Calculated properties

Crystal, Symmetry, Case, Method, Remark, Result
amorphous oxide of In and Ga in the atomic ratio 1:1, -, hydroxyl's O at interstitial H (charge -1; with two electrons trapped on metals), LAK ΔSCF on r2SCAN geometries, "a learned potential made the glass; without the cell's charged background, about 0.2 eV higher per unit of positive charge; some sites may ionize in a larger cell; some sites aren't minima in HSE06; most sites include a lasting rearrangement of the glass; most sites are probably less stable than at charge +1", "ΔEB(O 1s) averaged over the 7 sites with a first coordination shell of 1 In and 1 Ga, measured from the mean O value in the film without defects 1.00 eV"
tetragonal (P42/nmc) ZrO2 co-doped with 3.12 at.% Si and 3.12 at.% Ce (cation basis), -, "fully relaxed, single Zr30SiCeO64 SQS", r2SCAN+rVV10, not checked against measurements, bulk modulus (Voigt–Reuss–Hill average) 189 GPa; Hill-averaged shear modulus 65 GPa
bixbyite indium sesquioxide, -, "substitutional Hg on the In site (Hg_{In}), charge 0, spin 1/2, on the In site with 6 O at a mean 2.19 Å, about C2 symmetry, nucleus: In with 6 O at 2.14 to 2.23 Å, 4.35 Å from the atom with the most spin, mean of 2 alike", r2SCAN on HSE06 geometries, the isotropic part lacks core polarization, "isotropic part of the ¹¹⁵In hyperfine interaction -30.8 MHz; axial component of the ¹¹⁵In hyperfine tensor, (A∥ − a_iso)/2 -0.52 MHz"
corundum (aluminium oxide), -, "substitutional Ge on the Al site (Ge_{Al}), M_tot = 0 μ_B at q = -1, M_tot = 1 μ_B at q = -2", HISS, one charge is never the lowest (negative U); such values missed their lab check, "vertical excitation energy from the defect level to the CBM, initial charge state -2 2.86 eV; vertical emission energy for radiative capture of a hole by the defect in charge state -2 6.58 eV"
sublimation Ga2(C9H14N2)2(Me)2(s) → Ga2(C9H14N2)2(Me)2(g) (C9H14N2 has SMILES CC(C)(C)[N-]Cc1ccc[n-]1), -, "hypothetical molecular crystal, C2/c, primitive cell containing 4 f.u., structure prototype: the Al analog", r2SCAN-D4//rev-vdW-DF2, the same calculation in rev-vdW-DF2 missed its lab check on differences between like compounds, static sublimation energy without vibrational contributions 148.2 kJ/mol; sublimation enthalpy at 298 K from the static energy with a −2RT correction 143.2 kJ/mol; D4 dispersion contribution to the static sublimation energy 91.1 kJ/mol
amorphous-phase Sc2O3, -, "one triplet O2 molecule, at the migration bottleneck of one glass model, centred 1.57 Å from the nearest atom before gas insertion, tightest contact 2.22 Å from guest O to host Sc", PBE0-D3(BJ) on r2SCAN+rVV10 geometries, "not checked against measurements; a learned potential made the glass; bonds of the glass change; the search can miss sites where the gas takes an electron or reacts; for the intact gas, which may also react with the glass; what the saddle joins is unconfirmed; the gas is partly an ion, which semilocal DFT favours; some of the gas's spin passes to the glass; a lower path may be missing; the top is approximate, as no saddle converged", "overall permeation barrier along the optimal minimum-energy path (MEP) through the glass, referenced to the isolated gas species 4.23 eV; diffusion activation energy ED (maximum along the most favourable pathway through the glass, measured from the most stable site) 2.08 eV"
MoOF4* → MoOF3* + F* on Mo(110) precovered with 23.2 B/nm², -, lateral cell area: 1.12 nm², rev-vdW-DF2, DFT didn't follow the whole path, "r(Mo···F) of the scissile bond in the transition structure 2.28 Å; magnitude of the imaginary frequency at the transition state in the rigid-slab approximation 48 1/cm; q_ads(TS), net Bader charge -0.61 e; ZPVE correction to the forward barrier height 0.00 eV"
"thermal ALD of Ru on Ru(10-15) cycling Ru(dmpd)2 (step 1), O2 (step 2) and H2 (step 3)", -, "doses: 10 Pa for 2 s then 100 Pa for 10 s then 100 Pa for 10 s, with 5 s purges, dmpd: 2,4-dimethylpentadienyl", a mean-field microkinetic model on RPBE//rev-vdW-DF2 (worse than guessing on published processes), "this model missed its lab check; every site acts as a step edge in the model; the precursor already loosens a ligand as it lands; the model has no sink for the precursor's carbon, so any that stays limits growth; self-limited growth", net per-cycle Ru growth at 200 °C 1.2 atoms/nm²
aqueous reaction of HCl with Ti(OH)3-NH2 (a model cluster for the oxidised surface of titanium nitride) that breaks the Ti–N bond, -, "3 extra explicit H2O, [preassociated etchant] = 1 M, via initial coordination of the entering group to the metal", ωB97M-V/SMD//B3LYP-D4, "this method missed its lab check; the metal has fewer neighbors than in many solids, so may react far more easily than its film; the metal may hold too few waters; ωB97M-V's barriers on metals are below measured ones", ΔG‡ component at 25 °C from the electronic energy in vacuum 24.2 kJ/mol; continuum solvation correction ΔΔG_solv to the free-energy barrier at 25 °C 20.0 kJ/mol; zero-point correction to the Gibbs free energy barrier at 25 °C -2.0 kJ/mol; thermal enthalpy term in the activation free energy at 25 °C -1.2 kJ/mol; -TΔS term in the Gibbs free energy barrier at 25 °C 2.7 kJ/mol
polar orthorhombic (Pca21) Hf0.5Zr0.5O2 with C on 3.12% of the anion sites and compensating vacancies on 3.12% of the O sites, -, "stress-free, one quasi-random Hf16Zr16C2O60 cell, single domain, axis 1 the long one and 3 along the polarization as counted from fluorite", r2SCAN+rVV10, not checked against measurements, "d33 piezoelectric coefficient -0.9 pm/V; d31 piezoelectric coefficient -1.1 pm/V; d32 piezoelectric coefficient -2.0 pm/V; d15 piezoelectric coefficient -0.3 pm/V; d24 piezoelectric coefficient 11.1 pm/V; d33,f with in-plane substrate clamping, along c -1.93 pm/V"
trisilicon tetranitride, "P31c, No. 159", "α-Si3N4 structure type, [10-10] uniaxial tensile loading, transverse and shear stresses relaxed", DFT (r2SCAN), on a k-mesh that may miss the band edges, computed band gap at 0% tensile strain 5.34 eV; computed band gap at 1% tensile strain 5.23 eV; computed band gap at 2.5% tensile strain 5.06 eV; computed band gap at 5% tensile strain 4.73 eV; computed band gap at 7.5% tensile strain 4.30 eV; computed band gap at 10% tensile strain 3.76 eV
the reaction Rh(cyclo[CH2CH2CHCHCH2CHCHCH])(Cp)* → Rh(Cp)* + cyclo[CH2CH2CHCHCH2CHCHCH]* on Rh(211), -, -, harmonic transition-state theory on rev-vdW-DF2, "this method missed its lab check on barriers; an adsorbate's ring lies on the surface, and has nearly left its metal", "log10 kf(200 °C) in s⁻¹ 11.4; log10 kf(300 °C) in s⁻¹ 11.7; log10 kf(400 °C) in s⁻¹ 12.0; log10 kb (s⁻¹ per site, unit coverages) at 300 °C 5.0"